trigonal ordered Ga0.5Al0.5N (P3m1), (11-20)-oriented surface, 9.5 Å thick film | HSE06@PBE | ionization potential 6.71 eV
orthorhombic Ti8CN3 (Cmmm), S_N (site 2 of 2), on 1 of 6 sublattice sites | r²SCAN (remark: doubtful: it includes the strain energy of another functional's geometry) | substitutional energy 2.13 eV
rhombohedral K4ZnCSe (R3m), (11-20)-oriented surface, 8.3 Å thick film | GGA-PBE | avg. NN distance rNN 2.610 Å | film thickness t from the outermost nuclear positions 7.784 Å | shortest interatomic distance d_min 1.847 Å
rutile SnO2, (100)-oriented surface, 9.5 Å thick film | PBE+D3 | γ_surf 1.34 J m-2
3R-WS2 | LDA | calculated electronic band gap 0.82 eV [experiment: optical gap 2.07 eV (3R)]
B20 CoSi (P213), (001)-oriented surface, 6.6 Å thick film | GGA-PBEsol | avg. NN distance rNN 2.283 Å | film thickness t from the outermost nuclear positions 5.072 Å | shortest interatomic distance d_min 2.265 Å
Gd2O3, (0001) surface slab, ~12 Å thick, outermost O replaced by Se | GGA-PBEsol | avg. NN distance rNN 2.458 Å | out-of-plane distance between the outermost atoms 12.01 Å | distance from a substituted site to the nearest host atom in the film 2.698 Å
cubic Zr4Co7Ge6 (Im-3m) | SCAN | D(E) averaged from about 0.4 eV below to about 0.4 eV above EF 0.458 states/eV per atom
orthorhombic Al3GaSb3Bi (Pmm2), Sb_Bi[0], supercell of 32 atoms | HSEsol | calculated maximum bandgap in the neighbourhood of the Fermi energy 1.288 eV | calculated highest occupied to lowest unoccupied eigenvalue gap 1.288 eV
monoclinic ordered Ga0.5Al0.5Sb (Cm), (010)-oriented surface, 8.2 Å thick film | GGA-PBE | γ_surf 0.37 J m-2
Gd8O8SeS3 (P-3m1) | SevenNet-l3i5 (machine-learned potential) | elastic stiffness c44 57.50 GPa | largest normal-mode wavenumber at the simulation cell's Brillouin-zone center 479.0 cm-1 | ΔH_mix relative to Gd2O2Se (P-3m1) and Gd2O2S (P-3m1) 3.388 meV atom⁻¹ | VRH Poisson's ratio 0.293 | aggregate compressional wave velocity VP 4.873 km s⁻¹ | polycrystalline shear wave velocity 2.638 km s⁻¹
Nb2CAl MAX phase (P63/mmc) | r²SCAN | D(E) averaged from about 0.4 eV below to about 0.4 eV above EF 0.338 states/eV per atom
Sn3S2TeSe3, sheet | GGA-PBEsol | calculated electronic band gap 0.49 eV
tetragonal AgCuIn4 (I422), (100)-oriented surface, 6.8 Å thick film | PET-MAD-S 1.6 (machine-learned potential) | γ_surf 0.57 J m-2
hexagonal Y2SSe2 (P-6m2) | GGA-PBE | elastic stiffness c13 12.10 GPa | elastic stiffness c33 137.4 GPa | elastic stiffness c44 9.42 GPa | VRH Poisson's ratio 0.375 | aggregate compressional wave velocity VP 4.337 km s⁻¹ | polycrystalline shear wave velocity 1.940 km s⁻¹
Al6As5P (Cm) | GGA-PBE | shortest interatomic distance d_min 2.402 Å